RbNaTlBi [R3m] by DFT-LDA (remark: doubtful: it includes the strain energy of another functional's geometry) => ΔH$_{f}$ -0.31 eV/atom
K$_{10}$PdPtAg$_{2}$O$_{4}$ [I4/mmm] by SCAN (remark: doubtful: it includes the strain energy of another functional's geometry) => ΔH$_{f}$ -0.78 eV/atom
Hg2Zn3S2Te3 [Imm2] by DFT (PBEsol) => ΔH$_{f}$ -0.35 eV/atom
Co$_{4}$AsP$_{3}$S$_{4}$ [Cm] by r2SCAN meta-GGA => ΔH$_{f}$ -0.59 eV/atom
RuCuAl [F$\bar{4}$3m] by LAK => ΔH$_{f}$ 0.20 eV/atom
Sr$_{12}$AgPt$_{3}$ [R$\bar{3}$] by SG4 (remark: doubtful: it includes the strain energy of another functional's geometry) => ΔH$_{f}$ -0.32 eV/atom
ordered Sb$_{2}$S$_{1.5}$Se$_{0.5}$Te [R3m] by rVV10 => ΔH$_{f}$ -0.24 eV/atom
Na$_{3}$SbO$_{4}$ [P4$_{1}$22] by SevenNet-0 (machine-learned potential) => ΔH$_{f}$ -1.69 eV/atom; vs expt.: Na3SbO4 (phase not stated): formation enthalpy = -346.4 kcal/mol
Zr2TiGe2 [P4/mbm] by SevenNet-0 (machine-learned potential) => ΔH$_{f}$ -0.79 eV/atom
Co$_{3}$RhCu$_{4}$Al$_{8}$ [Imm2] by TM (remark: doubtful: it includes the strain energy of another functional's geometry) => ΔH$_{f}$ -0.46 eV/atom
Pd$_{4}$Cu$_{3}$InSn [Cm] by mBEEF (remark: doubtful: it includes the strain energy of another functional's geometry) => ΔH$_{f}$ -0.37 eV/atom
IrRh$_{4}$ [R$\bar{3}$m] by r2SCAN meta-GGA => ΔH$_{f}$ -0.01 eV/atom
HfZrO$_{3}$ [C2/m] by r2SCAN meta-GGA => ΔH$_{f}$ -3.17 eV/atom
Fe$_{3}$PdPtNi$_{2}$ [P$\bar{1}$] by HSE06 hybrid DFT (remark: doubtful: it includes the strain energy of another functional's geometry) => ΔH$_{f}$ -0.23 eV/atom
CuAu$_{2}$Te$_{4}$ [C2/m] by DFT (PBEsol) => ΔH$_{f}$ -0.02 eV/atom
LaAlWO6 [P312] by SCAN+rVV10 (remark: doubtful: it includes the strain energy of another functional's geometry) => ΔH$_{f}$ -3.15 eV/atom
ordered BiAsSe$_{2}$Te$_{0.25}$S$_{0.75}$ [Pm] by MACE-MPA-0+D3(BJ) (machine-learned potential) => ΔH$_{f}$ -0.26 eV/atom
Tl3SeF [P21/m] by LAK (remark: doubtful: it includes the strain energy of another functional's geometry) => ΔH$_{f}$ -1.08 eV/atom
Ta$_{2}$W$_{3}$S$_{8}$Se$_{2}$ [Cm], atomically thin sheet, thickness 1 layer by r2SCAN meta-GGA (remark: doubtful: it includes the strain energy of another functional's geometry) => ΔH$_{f}$ -0.97 eV/atom
ZrPbO$_{4}$ [I4$_{1}$/a] by WC (remark: doubtful: it includes the strain energy of another functional's geometry) => ΔH$_{f}$ -2.18 eV/atom
Nb6CoRh [Pm-3] by PET-OMat-S (machine-learned potential) => ΔH$_{f}$ -0.16 eV/atom
ordered Ga$_{0.6}$Al$_{0.4}$P$_{0.8}$Sb$_{0.2}$ [Imm2] by r2SCAN+SOC (remark: doubtful: it includes the strain energy of another functional's geometry) => ΔH$_{f}$ -0.49 eV/atom
Ba$_{3}$Lu$_{2}$O$_{6}$ [I4/mmm] by HSE06 hybrid DFT => ΔH$_{f}$ -3.07 eV/atom
Cd$_{4}$ZnHgS$_{6}$ [Cm] by optB88-vdW => ΔH$_{f}$ -0.76 eV/atom
NbRu$_{2}$Fe [P4/mmm] by HSE06 hybrid DFT (remark: doubtful: it includes the strain energy of another functional's geometry) => ΔH$_{f}$ -0.38 eV/atom
K3NbSe2Te2 [Fmm2] by PET-OMat-S (machine-learned potential) => ΔH$_{f}$ -0.96 eV/atom
LiGaS$_{2}$ [I$\bar{4}$2d] by HSE06 hybrid DFT => ΔH$_{f}$ -1.15 eV/atom
MoReS$_{3}$Se [P2/m], atomically thin sheet, thickness 1 layer by DFT-LDA (remark: doubtful: it includes the strain energy of another functional's geometry) => ΔH$_{f}$ -0.65 eV/atom
MgAlGaGeN$_{4}$ [Ima2] by PET-OMAD-S (machine-learned potential) => ΔH$_{f}$ -0.75 eV/atom
La2S3 [C2/m] by HSE06 hybrid DFT => ΔH$_{f}$ -2.34 eV/atom; vs expt.: La2S3 (phase not stated): formation enthalpy = -2.662 eV/atom (298 K)
Zr$_{2}$InN [Cmcm] by HSE06 hybrid DFT (remark: doubtful: it includes the strain energy of another functional's geometry) => ΔH$_{f}$ -1.10 eV/atom
ThFe2Ge2 [I4/mmm] by HSE06 hybrid DFT (remark: doubtful: it includes the strain energy of another functional's geometry) => ΔH$_{f}$ -0.04 eV/atom